Simulation summary

[HSE06 ΔSCF on r2SCAN geometries] amorphous form of InGaZnO4, Zn atom (neighbours O at 1.89, 2.06, 2.07, 2.07 and 2.31 Å; nearest metal In at 2.98 Å; 3.09 Å from the defect) at interstitial H (charge +1; as a hydroxyl; nearest metals Zn at 2.3 Å, In at 2.5 Å, Zn at 2.6 Å, Ga at 2.6 Å and Zn at 2.8 Å) (remark: not checked against measurements; a learned potential made the glass; without the cell's charged background, about 0.2 eV higher per unit of positive charge): Zn 2p binding energy relative to the average for zinc in the defect-free film = 0.45 eV
[HSE06 ΔSCF on r2SCAN geometries] amorphous oxide of In and Zn in the atomic ratio 1:1, Zn atom (neighbours O at 2.04, 2.06, 2.17 and 2.21 Å; H at 1.65 Å; nearest metal Zn at 2.96 Å; 1.65 Å from the defect) at interstitial H (charge -1; as H on metal; nearest metals Zn at 1.7 Å, Zn at 1.8 Å, In at 2.8 Å, Zn at 2.9 Å and Zn at 3.1 Å) (remark: not checked against measurements; a learned potential made the glass; usually not the lowest form at this charge; without the cell's charged background, about 0.2 eV higher per unit of positive charge): Zn 2p binding energy relative to the average for zinc in the defect-free film = -0.08 eV
[r2SCAN ΔSCF] wurtzite ZnO (P63mc), Au on Zn's site, charge +1, atom: Zn with 3 O at 1.90 Å, 5.4 Å from the defect (remark: such values missed their lab check, which had only other elements): Zn 2p XPS chemical shift relative to the defect-free host = 1.18 eV, initial-state contribution to the Zn 2p core-level shift relative to the perfect crystal = 1.34 eV, final-state contribution to the Zn 2p core-level shift relative to the perfect crystal = -0.16 eV
[r2SCAN ΔSCF] In-Ga-Zn oxide (amorphous, 3:1:2 metal atomic ratio), Zn atom (neighbours O at 1.86, 1.95, 1.98 and 2.19 Å; nearest metal Zn at 2.85 Å), melt-quench model no. 7, without defects (remark: not checked against measurements; a learned potential made the glass): Zn 2p binding energy relative to the average for zinc in the defect-free film = -0.12 eV